Calculated properties

CaCu4As2 in R-3m
functional: r2SCAN+rVV10
formation enthalpy: -0.41 eV/atom

monoclinic ScGa$_3$N$_4$ in Cm
functional: r2SCAN
BTE-calculated LTC along the a axis at 300 K using r2SCAN: 60.90 W/mK
r2SCAN lattice thermal conductivity κ$_L$ in the b direction at 300 K from the phonon Boltzmann equation: 81.44 W/mK
c-axis lattice thermal conductivity at 300 K from the Boltzmann transport equation with r2SCAN: 58.18 W/mK
κ-weighted median phonon MFP (r2SCAN, BTE, 300 K): 157.8 nm
isotopically pure average lattice thermal conductivity at 300 K (r2SCAN, BTE): 69.72 W/mK
4-phonon to total scattering rate ratio for heat-carrying modes (phonon BTE, r2SCAN, 300 K): 3.0 %

tetragonal Ni$_2$PdSe$_2$ in I4/mmm
functional: r2SCAN
remark: the magnetic order is undecided
magnetic moment per atom: 0.00 μ_B/atom

orthorhombic Sr$_2$Au$_5$Zn$_5$(101) slab in Cmmm
functional: r2SCAN
surface formation energy: 0.81 J/m^2

Sc4Zn in C2/m, wavelength: 633, thickness: 10
functional: PBEsol, from the optical spectrum
intraband plasma energy ħω_p: 2.28 eV

tetragonal Mo$_3$Si$_4$ in I4/mmm
functional: PBEsol
ρ$_{ph}$(300 K) along the most conductive axis: 36.93 μΩ·cm
ratio of the resistivity along the least conductive direction to that along the most conductive: 1.02
ρ$_{ph}$(77 K) from Ziman's resistivity formula: 3.22 μΩ·cm
temperature coefficient of the phonon-limited resistivity at 300 K: 0.405 % per K
electron mean free time in the Drude model at 300 K: 25.6 fs
PBEsol plasma energy: 2.27 eV

tetragonal BiAlSeCl$_4$ in I$\bar{4}$
functional: a photodiode's simulation (drift-diffusion, with HSE06's gap and AMSET on r2SCAN's bands)
photodiode 3 dB bandwidth: 0.0381 GHz
bandwidth-efficiency product: 0.04 GHz
saturation photocurrent density: 3.0 A/cm²
quantum efficiency under 193 nm illumination: 100 %

triclinic AGGS in P1
functional: AMSET without the carriers' screening of phonons (r2SCAN's bands fitted to HSE06's, with spin-orbit coupling)
μ$_p$ at 600 K from AMSET: 0.0 cm2/V·s
maximum p-type power factor at 600 K from AMSET: 0.8 μW/(cm K²)
Seebeck coefficient calculated with AMSET at 600 K and a hole concentration of 10¹⁹ cm⁻³: 505 uV/K
peak p-type ZT at 600 K with an assumed lattice thermal conductivity: 0.05
hole drift mobility along the second-best axis at T = 600 K from AMSET: 0.0 cm2/V·s
polar optical phonon scattering rate of holes in the pure crystal at 600 K: 748.1 per ps

rhombohedral Mo$_6$Fe$_7$ in R$\bar{3}$m
functional: r2SCAN
V/N: 13.3 Å³ per atom

L12 MnPt$_3$
functional: r2SCAN, with independent particles
imaginary refractive index k of the film at 248 nm: 2.45
refractive index n of the film at 248 nm: 1.11

tetragonal BeGeAs$_2$ in I$\bar{4}$2d
functional: r2SCAN
rigidity modulus: 58 GPa
E: 140 GPa

tetragonal AgZn$_2$AlSe$_4$ in I$\bar{4}$2m
functional: phonons at Γ and the response to a field (r2SCAN+rVV10)
static dielectric constant used in AMSET: 9.0
effective phonon energy for polar optical scattering: 31 meV